Computed values

## strontium nitride chloride (space group R-3m), temperature: 300 K
DFT-r2SCAN results
median vg of heat-carrying phonons along the κ_max direction: 1.8 km s⁻¹
median phonon scattering time for heat-carrying modes in the direction of best heat conduction: 5.5 ps